- (100)-oriented GeMgYb surface [Pnma, No. 62], 10.8 Å slab: r2SCAN density of states within about 0.2 eV of the Fermi level 2.772 states/eV per atom
- Ir$_{10}$La$_{6}$Pd$_{2}$Sb$_{9}$Sc$_{3}$ [C2, No. 5], middle one of the dopant pairs: HSE06 density of states within about 0.4 eV of the Fermi level 0.462 states/eV per atom
- Sc4Pd2Ag, (0001) film, about 15 Å thick (on the ordered crystal's own axes): HSE06 theoretical band gap 0.00 eV
- BiGeTe$_{3}$ [P2$_{1}$/m, No. 11]: MS-B86bl (remark: doubtful: it includes the strain energy of another functional's geometry) formation energy -0.08 eV per atom
- As$_{5}$Ga$_{6}$P [Pm, No. 6], point defect Sn$_{\mathrm{As}}$ (site 3 of 5), substituted fraction x = 1/10: HSE06 theoretical widest gap near the Fermi level 0.574 eV, theoretical gap between filled and empty levels 0.000 eV
- Al$_{4}$B$_{3}$GaP$_{8}$ [Cm, No. 8], point defect Ga$_{\mathrm{i}}^{0}$, supercell size: 32 atoms, reference: pure elements: HSE06 (remark: doubtful: it includes the strain energy of another functional's geometry) formation energy 3.35 eV
- Cr$_{3}$KS$_{5}$ [C2/m, No. 12], point defect Vac$_{\mathrm{S}}^{0}$ (site 4 of 5), 36-site supercell: optB88-vdW (remark: not the ground state; doubtful: the moment doesn't fit the electron count, so bands are partly filled on this k-mesh) net spin moment of the cell 37.66 μB, largest spin moment on one atom 3.378 μB
- KGeH$_{3}$ (potassium germyl) [Pm, No. 6], point defect Sn$_{\mathrm{Ge}}$, substituted fraction x = 1/6: HSE06 theoretical widest gap near the Fermi level 3.451 eV, theoretical gap between filled and empty levels 3.451 eV
- LaOPTi [P4/nmm, No. 129], point defect Zr$_{\mathrm{La}}$, substituted fraction x = 1/8: WC (remark: doubtful: it includes the strain energy of another functional's geometry) substitution energy 0.98 eV
- (001)-oriented Bi$_{2}$LaSb$_{2}$ surface [Cmcm, No. 63], 4.7 Å slab: r2SCAN (remark: doubtful: it includes the strain energy of another functional's geometry) surface energy 0.46 J/m²
- NSc$_{2}$ [P6$_{3}$mc, No. 186]: HISS density of states within about 0.2 eV of the Fermi level 0.539 states/eV per atom
- ordered MgS$_{0.6}$Te$_{0.4}$ [Immm, No. 71]: r2SCAN volume 21.1 Å³ per atom
- (100)-oriented Bi$_{2}$GeRh$_{3}$ surface [Cmc2$_{1}$, No. 36], 17.4 Å slab: rev-vdW-DF2 (remark: doubtful: it includes the strain energy of another functional's geometry) surface energy 0.82 J/m²
- Cu$_{2}$Ni$_{5}$Ti [I4/mmm, No. 139], point defect Vac$_{\mathrm{Ni}}^{0}$ (next to 8 Ni and 4 Ti), supercell size: 32 atoms, reference: pure elements: PET-OMat-S (machine-learned potential) formation energy 1.76 eV
- (100)-oriented CoNiP$_{2}$Sr surface [I-4m2, No. 119], 5.7 Å slab: PBEsol+DMFT largest lasting moment of a d shell in the paramagnet 0.204 μB, largest instantaneous moment of a d shell 1.404 μB, mass enhancement of the quasiparticles 1.226
- (11-20)-oriented BaCu$_{2}$Rh surface [R3m, No. 160], 4.3 Å slab: r2SCAN surface energy 1.05 J/m²
- Ga2AlTe3 [C2/m]: optB86b-vdW theoretical widest gap near the Fermi level 1.191 eV, theoretical gap between filled and empty levels 1.191 eV
- Ba$_{3}$O$_{9}$PbTi$_{2}$ [P-3m1, No. 164], point defect Cl$_{\mathrm{O}}$ (next to 2 Ti), substituted fraction x = 1/18: HSE06 (remark: doubtful: it includes the strain energy of another functional's geometry) substitution energy 2.80 eV
- (100)-oriented GeIr$_{2}$LaSi surface [I4mm, No. 107], 16.5 Å slab: r2SCAN+SOC density of states within about 0.2 eV of the Fermi level 0.435 states/eV per atom
- F$_{3}$HNa$_{4}$ [Pm-3m, No. 221]: HISS theoretical widest gap near the Fermi level 7.520 eV, theoretical gap between filled and empty levels 7.520 eV
- Ag$_{3}$Al$_{4}$Ba$_{2}$Ga [P-4m2, No. 115]: PBEsol bulk modulus 60 GPa
- (001)-oriented Ca$_{3}$RhSr surface [P-1, No. 2], 21.1 Å slab: r2SCAN surface energy 0.48 J/m²
- Zn6SeTe5 [Pm], neutral Zn-on-Te antisite (site 5 of 5), 24-atom cell, from the pure elements: HSE06 (remark: doubtful: it includes the strain energy of another functional's geometry) formation energy 3.88 eV
- RbCl (rubidium chloride) [R3m, No. 160], point defect Ba$_{\mathrm{Rb}}$ (site 1 of 2), substituted fraction x = 1/14: r2SCAN+D4 (remark: doubtful: the moment doesn't fit the electron count, so bands are partly filled on this k-mesh) net spin moment of the cell 0.749 μB, largest spin moment on one atom 0.013 μB
- beta-K2SO4-type barium orthosilicate, point defect In$_{\mathrm{Si}}$, substituted fraction x = 1/4: PBEsol substitution energy 8.25 eV
- (001)-oriented CuGaOS surface [P2$_{1}$/c, No. 14], 8.8 Å slab: HSEsol theoretical smallest direct gap 2.478 eV
- LaN$_{3}$TaZr [P2$_{1}$/m, No. 11], point defect C$_{\mathrm{N}}$ (4-fold site), substituted fraction x = 1/12: PBEsol substitution energy 2.43 eV
- Ag$_{3}$Al$_{2}$Sc [P6$_{3}$/mmc, No. 194], point defect Hf$_{\mathrm{Sc}}$, substituted fraction x = 1/6: HSE06 density of states within about 0.4 eV of the Fermi level 0.343 states/eV per atom
- PScSeZr [R3m, No. 160]: HISS theoretical band gap 0.00 eV
- GeSc$_{2}$SiV$_{2}$ [P4mm, No. 99], point defect As$_{\mathrm{Ge}}$, substituted fraction x = 1/4: PBEsol+DMFT largest lasting moment of a d shell in the paramagnet 0.272 μB, largest instantaneous moment of a d shell 1.889 μB
- Ni$_{3}$Si$_{4}$ [C2/m, No. 12]: LDA (remark: doubtful: it includes the strain energy of another functional's geometry) formation energy -0.50 eV per atom
- (010)-oriented ordered Hg$_{0.5}$Zn$_{0.5}$S surface [Cm, No. 8], 5.9 Å slab: MACE-MPA-0 (machine-learned potential) surface energy 0.28 J/m²